Relaxed structures from a DFT study of F on O's site next to Ta on Hf's site in HfZrO4 (Pc)

They can include metastable forms and reference structures, such as a clean host or a free molecule. Learned potentials proposed many of the starting structures, and made any amorphous part.

A periodic cell (FHf23O95TaZr24, charge -2), relaxed in DD-r2SCAN (20.5% exact exchange):
144
Lattice="-5.2573 -10.0683 5.0593 -5.2122 5.0342 -10.1186 5.2723 -5.0342 -10.1186" pbc="T T T"
Zr -0.095 -1.171 -17.703
O -1.355 -4.865 -16.48
O -1.286 0.184 -16.441
O -3.274 -2.917 -15.86
O -0.676 -2.2 -15.926
Hf -2.428 -6.19 -15.213
Hf 0.215 -3.87 -15.221
Hf -2.395 -1.182 -15.197
O -1.189 -4.846 -13.986
O -3.785 -5.233 -13.91
O -3.805 -0.198 -13.94
O -1.166 0.184 -13.927
O 0.725 -2.842 -13.483
O -4.55 -7.92 -13.363
O -1.908 -7.23 -13.432
O -4.546 -2.88 -13.351
O -1.903 -2.156 -13.383
Zr -2.756 -8.906 -12.651
Zr -0.236 -6.236 -12.694
Zr 2.465 -3.825 -12.69
Zr -2.759 1.178 -12.686
Zr -5.338 -6.187 -12.615
Zr -2.738 -3.845 -12.64
Zr -0.11 -1.194 -12.648
F 1.36 -5.485 -11.479
O -1.458 -4.991 -11.502
O -3.963 -10.272 -11.374
O -1.37 -9.886 -11.383
O -4.005 -5.196 -11.358
O 3.818 -4.856 -11.377
O -3.977 -0.188 -11.395
O -1.366 0.206 -11.401
O 1.697 -2.95 -10.995
O -3.298 -7.883 -10.861
O -0.674 -7.251 -10.864
O -0.745 -2.22 -10.928
O -3.321 -2.842 -10.833
O -5.931 -2.158 -10.823
O -3.292 2.165 -10.814
O -5.859 -7.162 -10.716
Hf -2.396 -1.153 -10.154
Hf -2.418 -11.245 -10.132
Hf -5.028 -8.895 -10.105
Hf 0.206 -8.909 -10.11
Hf -2.4 -6.194 -10.132
Hf 2.841 -6.23 -10.068
Hf -5.044 -3.847 -10.118
Hf -5.028 1.166 -10.13
Ta 0.263 -3.335 -9.578
O -1.171 -9.919 -8.87
O -3.804 -5.233 -8.86
O 1.386 -5.164 -8.949
O 4.062 -4.86 -8.867
O -1.192 -4.828 -8.894
O -3.801 -0.215 -8.871
O -6.426 0.191 -8.879
O -1.201 0.188 -8.885
O -3.779 -10.245 -8.849
O -6.425 -4.833 -8.84
O -1.81 -2.256 -8.419
O -1.926 -12.245 -8.319
O -4.531 -7.92 -8.276
O 0.716 -7.891 -8.311
O -1.888 -7.216 -8.318
O 3.324 -7.185 -8.28
O -4.51 -2.871 -8.3
O -7.155 -2.163 -8.306
O -4.536 2.143 -8.31
O -7.163 -7.157 -8.227
Zr 2.462 -8.889 -7.578
Zr -5.371 -6.223 -7.582
Zr -0.136 -6.169 -7.627
Zr -8.022 -3.858 -7.587
Zr -2.749 -3.881 -7.615
Zr 2.427 -3.859 -7.552
Zr -5.381 -1.181 -7.605
Zr -0.054 -1.227 -7.593
Zr -2.738 1.161 -7.61
Zr -0.19 -11.247 -7.534
Zr -2.728 -8.915 -7.534
O 0.43 -3.258 -7.488
O -4.022 -10.29 -6.273
O 1.232 -10.291 -6.309
O -1.333 -9.845 -6.338
O 1.312 -5.352 -6.32
O -9.267 -5.231 -6.318
O -4.006 -5.215 -6.32
O -1.395 -4.871 -6.334
O -6.638 -4.835 -6.31
O -3.998 -0.2 -6.335
O -1.374 0.189 -6.341
O -3.322 -7.883 -5.764
O -0.694 -7.205 -5.758
O -8.613 -2.845 -5.779
O -3.303 -2.849 -5.78
O -5.949 -2.181 -5.779
O -3.308 2.169 -5.798
O -0.855 -12.302 -5.698
O -5.922 -7.195 -5.734
O -0.692 -2.086 -5.579
O 2.035 -2.942 -5.549
Hf 0.206 -3.841 -5.152
Hf 0.156 -13.945 -5.065
Hf 0.141 -8.922 -5.055
Hf -7.673 -6.213 -5.068
Hf -2.426 -6.201 -5.062
Hf -5.054 -3.861 -5.065
Hf -5.049 -8.906 -5.045
Hf -2.437 -1.158 -5.046
Hf -2.656 -11.508 -4.807
O -1.199 -9.902 -3.776
O -9.063 -5.227 -3.803
O -3.82 -5.216 -3.805
O -6.443 -4.848 -3.805
O -1.199 -4.813 -3.835
O -3.861 -0.174 -3.792
O -1.214 0.206 -3.807
O -3.798 -10.146 -3.733
O -4.543 -7.882 -3.228
O -7.175 -7.188 -3.246
O -1.927 -7.164 -3.242
O -4.56 -2.885 -3.249
O 0.657 -2.898 -3.198
O -1.98 -2.122 -3.182
O -1.964 -12.134 -2.947
Zr -0.142 -6.189 -2.562
Zr -2.729 -8.871 -2.501
Zr -5.394 -6.211 -2.533
Zr -2.773 -3.851 -2.53
Zr -0.174 -1.189 -2.54
O -4.016 -5.231 -1.258
O -1.387 -4.839 -1.279
O -3.958 -10.28 -1.228
O -1.367 -9.844 -1.228
O -3.336 -7.887 -0.676
O -5.954 -7.221 -0.707
O -3.304 -2.903 -0.655
O -0.7 -2.17 -0.678
Hf -2.419 -11.239 0.021
Hf -5.069 -8.918 -0.006
Hf -2.449 -6.19 -0.001
O -3.842 -10.26 1.272
O -3.839 -5.23 1.278
O -4.592 -7.916 1.837

A periodic cell (FHf23O95TaZr24, charge +2), relaxed in r2SCAN:
144
Lattice="-5.2808 -10.1022 5.078 -5.2348 5.0511 -10.1561 5.2962 -5.0511 -10.1561" pbc="T T T"
Zr -0.092 -1.172 -17.76
O -1.36 -4.861 -16.479
O -1.358 0.194 -16.486
O -0.672 -2.174 -15.948
Hf -2.421 -6.224 -15.219
Hf 0.227 -3.849 -15.25
Hf -2.418 -1.169 -15.236
O -1.16 -4.826 -13.956
O -3.801 -0.188 -13.97
O -1.155 0.191 -13.972
O -3.794 -5.237 -13.937
O -4.512 -7.934 -13.396
O -1.87 -7.21 -13.393
O -4.534 -2.885 -13.411
O 0.736 -2.881 -13.427
O -1.911 -2.163 -13.424
Zr -0.078 -6.188 -12.788
Zr -2.727 -8.923 -12.723
Zr -5.391 -6.24 -12.689
Zr 2.518 -3.86 -12.686
Zr -2.764 -3.844 -12.681
Zr -0.117 -1.191 -12.697
Zr -2.761 1.178 -12.684
O -3.983 -10.206 -11.405
O -1.337 -9.85 -11.39
O -4.017 -5.258 -11.355
O 1.203 -5.243 -11.418
O -1.464 -5.038 -11.385
O 3.868 -4.872 -11.405
O -4.009 -0.199 -11.412
O -1.373 0.172 -11.415
O -5.932 -7.245 -10.86
O -3.327 -2.88 -10.855
O 1.94 -2.865 -10.861
O -0.724 -2.253 -10.913
O -5.953 -2.189 -10.879
O -3.332 2.185 -10.865
O -3.22 -7.773 -10.826
F -0.655 -7.253 -10.811
Hf -2.414 -11.263 -10.151
Hf -2.436 -1.173 -10.161
Hf -5.067 1.168 -10.151
Hf 0.274 -9.052 -10.108
Hf -5.079 -8.925 -10.129
Hf 2.835 -6.241 -10.147
Ta -2.531 -6.149 -10.102
Hf -5.095 -3.851 -10.145
Hf 0.22 -3.864 -10.136
O -3.798 -10.276 -8.885
O -1.169 -9.925 -8.861
O -3.773 -5.257 -8.905
O 1.451 -5.245 -8.888
O -6.425 -4.883 -8.872
O -1.202 -4.896 -8.928
O 4.088 -4.866 -8.882
O -3.817 -0.199 -8.888
O -6.448 0.183 -8.88
O -1.182 0.185 -8.896
O -1.937 -7.205 -8.473
O 0.71 -7.936 -8.353
O -1.922 -12.273 -8.338
O -4.543 -7.925 -8.338
O -7.189 -7.231 -8.333
O 3.351 -7.217 -8.332
O -4.554 -2.904 -8.325
O 0.71 -2.888 -8.347
O -7.171 -2.182 -8.34
O -1.91 -2.168 -8.349
O -4.553 2.172 -8.339
Zr -0.138 -11.311 -7.578
Zr -2.762 -8.921 -7.606
Zr 2.511 -8.909 -7.592
Zr -5.427 -6.261 -7.575
Zr -0.121 -6.236 -7.615
Zr -8.034 -3.872 -7.604
Zr 2.506 -3.872 -7.608
Zr -2.756 -3.823 -7.577
Zr -5.398 -1.182 -7.601
Zr -0.125 -1.168 -7.611
Zr -2.77 1.184 -7.621
O -1.391 -4.873 -6.352
O -4.025 -10.296 -6.336
O 1.238 -10.288 -6.32
O -1.402 -9.922 -6.322
O -9.304 -5.239 -6.326
O -4.033 -5.229 -6.348
O 1.237 -5.24 -6.339
O -6.67 -4.867 -6.318
O -4.015 -0.173 -6.335
O -1.381 0.203 -6.338
O -0.711 -12.303 -5.776
O -3.351 -7.898 -5.816
O 1.92 -7.903 -5.788
O -5.986 -7.251 -5.781
O -0.731 -7.268 -5.842
O -8.604 -2.856 -5.774
O -3.341 -2.851 -5.784
O 1.933 -2.859 -5.789
O -5.967 -2.178 -5.766
O -0.714 -2.196 -5.805
O -3.341 2.226 -5.803
Hf 0.185 -13.986 -5.066
Hf -2.447 -11.276 -5.067
Hf -5.077 -8.937 -5.079
Hf 0.181 -8.929 -5.072
Hf -7.727 -6.234 -5.071
Hf -2.452 -6.222 -5.081
Hf -5.087 -3.879 -5.077
Hf 0.193 -3.868 -5.079
Hf -2.427 -1.161 -5.083
O -3.83 -10.289 -3.81
O -1.196 -9.917 -3.805
O -9.094 -5.242 -3.804
O -3.835 -5.229 -3.815
O -6.471 -4.856 -3.802
O -1.201 -4.859 -3.825
O -3.835 -0.189 -3.82
O -1.198 0.19 -3.81
O -1.927 -12.272 -3.251
O -4.561 -7.931 -3.268
O -1.927 -7.221 -3.28
O 0.692 -2.884 -3.262
O -1.943 -2.164 -3.266
O -7.198 -7.209 -3.249
O -4.576 -2.879 -3.248
Zr -0.151 -6.218 -2.551
Zr -2.777 -8.917 -2.532
Zr -5.411 -6.243 -2.543
Zr -2.777 -3.864 -2.539
Zr -0.155 -1.185 -2.531
O -4.036 -10.292 -1.253
O -4.004 -5.278 -1.253
O -1.402 -4.861 -1.26
O -1.403 -9.913 -1.249
O -3.343 -7.921 -0.703
O -5.974 -7.216 -0.701
O -3.405 -2.857 -0.712
O -0.741 -2.205 -0.713
Hf -2.458 -11.277 0.008
Hf -5.086 -8.922 0.005
Hf -2.437 -6.242 0
O -3.838 -10.29 1.271
O -3.84 -5.25 1.273
O -4.582 -7.938 1.828

A periodic cell (FHf23O95TaZr24, charge +1, net moment 1 μB), relaxed in r2SCAN:
144
Lattice="-5.2808 -10.1022 5.078 -5.2348 5.0511 -10.1561 5.2962 -5.0511 -10.1561" pbc="T T T"
Zr -0.102 -1.184 -17.765
O -1.353 -4.857 -16.495
O -1.283 0.248 -16.459
O -0.667 -2.181 -15.942
Hf -2.399 -6.219 -15.242
Hf 0.223 -3.876 -15.23
Hf -2.386 -1.154 -15.233
O -3.802 -5.238 -13.978
O -1.17 -4.862 -13.971
O -3.786 -0.185 -13.965
O -1.156 0.202 -13.931
O -4.544 -7.925 -13.406
O -1.91 -7.211 -13.418
O -4.535 -2.888 -13.418
O 0.722 -2.901 -13.403
O -1.905 -2.167 -13.419
Zr -5.348 -6.174 -12.786
Zr -2.746 -8.908 -12.691
Zr -0.12 -6.234 -12.693
Zr -2.744 -3.858 -12.688
Zr 2.508 -3.873 -12.688
Zr -0.127 -1.2 -12.668
Zr -2.746 1.182 -12.682
O -3.987 -10.302 -11.382
O -1.372 -9.915 -11.415
O -4.029 -5.257 -11.422
O 1.251 -5.243 -11.409
O -1.385 -4.871 -11.413
O 3.884 -4.86 -11.399
O -4.012 -0.196 -11.409
O -1.381 0.18 -11.394
O -3.378 -7.917 -10.873
O -0.711 -7.258 -10.872
O -3.323 -2.872 -10.861
O 1.946 -2.86 -10.854
O -5.974 -2.227 -10.89
O -0.696 -2.202 -10.856
O -3.326 2.194 -10.864
F -5.925 -7.291 -10.826
Hf -2.402 -11.295 -10.151
Hf 0.204 -8.932 -10.155
Hf -2.433 -6.236 -10.159
Hf -5.064 -3.885 -10.154
Hf -5.06 1.171 -10.153
Ta -4.964 -9.046 -10.081
Hf 2.831 -6.228 -10.149
Hf 0.205 -3.884 -10.149
Hf -2.432 -1.18 -10.145
O -3.831 -10.338 -8.859
O -1.186 -9.915 -8.887
O -3.827 -5.262 -8.891
O 1.448 -5.243 -8.887
O -6.456 -4.869 -8.893
O -1.189 -4.868 -8.894
O 4.08 -4.859 -8.878
O -3.813 -0.191 -8.885
O -6.445 0.186 -8.892
O -1.178 0.184 -8.879
O -4.566 -7.972 -8.412
O -7.175 -7.219 -8.357
O -1.915 -12.273 -8.331
O 0.709 -7.935 -8.335
O -1.928 -7.223 -8.343
O 3.348 -7.209 -8.328
O -4.554 -2.89 -8.348
O 0.728 -2.885 -8.331
O -7.184 -2.163 -8.334
O -1.917 -2.172 -8.327
O -4.55 2.169 -8.336
Zr -0.13 -11.28 -7.603
Zr -2.751 -8.922 -7.601
Zr 2.502 -8.916 -7.616
Zr -5.409 -6.237 -7.609
Zr -0.129 -6.226 -7.617
Zr -2.77 -3.876 -7.617
Zr 2.511 -3.867 -7.616
Zr -8.032 -3.845 -7.59
Zr -5.392 -1.18 -7.615
Zr -0.136 -1.187 -7.606
Zr -2.765 1.181 -7.611
O -4.023 -10.289 -6.318
O 1.25 -10.278 -6.336
O -1.391 -9.912 -6.334
O -9.293 -5.238 -6.32
O -4.025 -5.239 -6.339
O 1.274 -5.227 -6.338
O -6.653 -4.874 -6.342
O -1.381 -4.858 -6.339
O -4.024 -0.19 -6.332
O -1.397 0.189 -6.325
O -0.698 -12.28 -5.763
O -3.348 -7.896 -5.814
O 1.938 -7.891 -5.786
O -5.975 -7.255 -5.804
O -0.705 -7.232 -5.798
O -8.603 -2.857 -5.778
O -3.334 -2.862 -5.791
O 1.976 -2.845 -5.783
O -5.973 -2.195 -5.793
O -0.689 -2.189 -5.776
O -3.332 2.188 -5.78
Hf 0.183 -13.978 -5.067
Hf -2.449 -11.277 -5.068
Hf -5.077 -8.931 -5.065
Hf 0.202 -8.897 -5.095
Hf -7.714 -6.225 -5.072
Hf -2.444 -6.218 -5.082
Hf -5.072 -3.875 -5.077
Hf 0.203 -3.876 -5.073
Hf -2.444 -1.178 -5.073
O -3.817 -10.289 -3.79
O -1.19 -9.885 -3.826
O -9.095 -5.234 -3.791
O -3.826 -5.239 -3.814
O -6.462 -4.86 -3.818
O -1.186 -4.86 -3.816
O -3.831 -0.196 -3.81
O -1.2 0.186 -3.798
O -4.558 -7.933 -3.257
O -7.194 -7.22 -3.262
O -1.938 -7.22 -3.269
O -4.57 -2.887 -3.259
O 0.712 -2.868 -3.27
O -1.936 -2.17 -3.251
O -1.908 -12.255 -3.227
Zr -2.778 -8.912 -2.516
Zr -5.412 -6.225 -2.546
Zr -0.148 -6.235 -2.54
Zr -2.781 -3.87 -2.532
Zr -0.163 -1.189 -2.515
O -1.412 -10.021 -1.258
O -4.036 -5.248 -1.256
O -1.405 -4.873 -1.258
O -4.062 -10.282 -1.234
O -3.348 -7.927 -0.692
O -5.981 -7.238 -0.711
O -3.358 -2.862 -0.705
O -0.727 -2.196 -0.705
Hf -5.114 -8.917 0.014
Hf -2.461 -6.225 0.002
Hf -2.551 -11.232 0.051
O -3.858 -10.276 1.288
O -3.846 -5.241 1.267
O -4.587 -7.931 1.832

A periodic cell (FHf23O95TaZr24, charge -2), relaxed in r2SCAN:
144
Lattice="-5.2808 -10.1022 5.078 -5.2348 5.0511 -10.1561 5.2962 -5.0511 -10.1561" pbc="T T T"
Zr -0.092 -1.175 -17.771
O -1.363 -4.881 -16.538
O -1.292 0.184 -16.498
O -0.678 -2.21 -15.981
O -3.289 -2.924 -15.917
Hf -2.437 -6.21 -15.272
Hf 0.219 -3.885 -15.28
Hf -2.403 -1.187 -15.256
O -3.797 -5.254 -13.963
O -1.191 -4.858 -14.039
O -3.818 -0.202 -13.993
O -1.168 0.189 -13.978
O -1.92 -7.253 -13.484
O 0.722 -2.859 -13.528
O -4.575 -7.95 -13.411
O -4.57 -2.892 -13.401
O -1.916 -2.159 -13.431
Zr -2.767 -8.938 -12.701
Zr -0.237 -6.257 -12.745
Zr -5.361 -6.208 -12.664
Zr -2.75 -3.858 -12.691
Zr 2.477 -3.841 -12.74
Zr -0.109 -1.197 -12.701
Zr -2.77 1.182 -12.736
F 1.363 -5.507 -11.519
O -1.467 -5.008 -11.542
O -3.981 -10.308 -11.412
O -1.378 -9.919 -11.422
O -4.026 -5.215 -11.397
O 3.833 -4.872 -11.416
O -3.997 -0.19 -11.435
O -1.374 0.206 -11.441
O 1.707 -2.967 -11.028
O -0.744 -2.232 -10.963
O -3.313 -7.907 -10.899
O -0.677 -7.278 -10.902
O -3.333 -2.85 -10.87
O -5.956 -2.167 -10.861
O -3.307 2.174 -10.852
O -5.888 -7.192 -10.755
Hf -2.426 -11.282 -10.172
Hf 0.21 -8.939 -10.15
Hf -2.411 -6.216 -10.172
Hf -5.066 -3.86 -10.158
Hf -2.406 -1.155 -10.194
Hf -5.049 1.17 -10.171
Hf -5.048 -8.925 -10.145
Hf 2.857 -6.252 -10.108
Ta 0.267 -3.348 -9.623
O 1.396 -5.175 -8.99
O -3.792 -10.283 -8.881
O -1.171 -9.95 -8.903
O -3.816 -5.254 -8.893
O 4.086 -4.875 -8.899
O -6.448 -4.847 -8.872
O -1.191 -4.841 -8.934
O -3.813 -0.219 -8.904
O -6.45 0.195 -8.912
O -1.203 0.193 -8.918
O -1.823 -2.257 -8.449
O -1.939 -12.284 -8.349
O -4.553 -7.949 -8.308
O 0.716 -7.918 -8.344
O -7.198 -7.179 -8.257
O -1.899 -7.237 -8.348
O 3.334 -7.204 -8.31
O -4.534 -2.883 -8.331
O -7.19 -2.167 -8.337
O -4.559 2.148 -8.341
Zr -0.135 -6.186 -7.66
Zr -0.19 -11.284 -7.564
Zr -2.738 -8.945 -7.564
Zr 2.474 -8.919 -7.608
Zr -5.393 -6.245 -7.612
Zr -8.057 -3.87 -7.616
Zr -2.759 -3.892 -7.647
Zr 2.443 -3.874 -7.577
Zr -5.404 -1.184 -7.636
Zr -0.054 -1.225 -7.62
Zr -2.749 1.164 -7.641
O 0.434 -3.265 -7.526
O -1.34 -9.875 -6.357
O -1.401 -4.884 -6.357
O -4.017 -0.202 -6.357
O -1.382 0.189 -6.362
O -4.042 -10.329 -6.292
O 1.235 -10.326 -6.329
O 1.317 -5.37 -6.343
O -9.311 -5.249 -6.337
O -4.025 -5.233 -6.341
O -6.669 -4.851 -6.33
O -3.336 -7.908 -5.783
O -5.949 -7.224 -5.753
O -0.697 -7.23 -5.776
O -8.652 -2.852 -5.797
O -3.318 -2.856 -5.799
O -5.976 -2.191 -5.799
O -3.322 2.178 -5.815
O -0.86 -12.344 -5.716
O 2.039 -2.947 -5.568
O -0.695 -2.098 -5.6
Hf 0.208 -3.856 -5.172
Hf 0.156 -13.99 -5.086
Hf 0.142 -8.951 -5.077
Hf -5.069 -8.937 -5.067
Hf -7.705 -6.234 -5.089
Hf -2.435 -6.222 -5.085
Hf -5.074 -3.874 -5.085
Hf -2.446 -1.163 -5.067
Hf -2.666 -11.548 -4.824
O -1.201 -9.93 -3.789
O -9.098 -5.248 -3.817
O -3.832 -5.237 -3.82
O -6.467 -4.861 -3.819
O -1.2 -4.826 -3.85
O -3.874 -0.18 -3.808
O -1.214 0.208 -3.822
O -3.813 -10.182 -3.745
O -7.211 -7.21 -3.257
O -1.939 -7.184 -3.255
O -4.584 -2.898 -3.26
O -4.567 -7.912 -3.239
O 0.658 -2.909 -3.21
O -1.991 -2.128 -3.195
O -1.979 -12.171 -2.956
Zr -0.142 -6.209 -2.575
Zr -0.173 -1.191 -2.551
Zr -2.739 -8.898 -2.511
Zr -5.416 -6.232 -2.546
Zr -2.784 -3.865 -2.543
O -4.036 -5.249 -1.259
O -1.396 -4.855 -1.281
O -3.977 -10.313 -1.227
O -1.375 -9.876 -1.228
O -3.351 -7.909 -0.675
O -5.981 -7.248 -0.707
O -3.317 -2.912 -0.653
O -0.704 -2.181 -0.678
Hf -2.427 -11.276 0.02
Hf -5.089 -8.947 -0.007
Hf -2.458 -6.21 -0.003
O -3.853 -10.297 1.278
O -3.853 -5.25 1.283
O -4.616 -7.944 1.844
